First-principles data

Within r²SCAN, migration of the chromium interstitial in tantalum(IV) carbide (TaC) in Fm-3m, No. 225 is found to have a Bader charge of Cr in the lowest-energy configuration of 0.74 e, a local magnetic moment on Cr in the most stable configuration of 0.85 μB, a defect relaxation volume in the ground state of 18.5 Å3, a minimum Cr-C distance in the ground state of 1.92 Å and a minimum Cr-Ta distance in the ground state of 2.32 Å.